Computed values

| Compound | Space group | Functional | Result |
|---|---|---|---|
| Y2ZnSnGe | Pmmn | r2SCAN | g(EF) 0.24 per eV per atom |
| LaMgIn2Al | I-4m2 | r2SCAN | computed VBM–CBM gap 0.00 eV |
| Ti8GaGe2 | C2/m | r2SCAN | resistivity–mean free path product along the worst axis 89.9 ×10⁻¹⁶ Ω m² |
| YCu3P2 | P-3m1 | r2SCAN | minimum Cu–P interatomic distance 2.34 Å; Cu–Cu nearest-neighbor distance 2.52 Å; minimum Y–P interatomic distance 2.85 Å |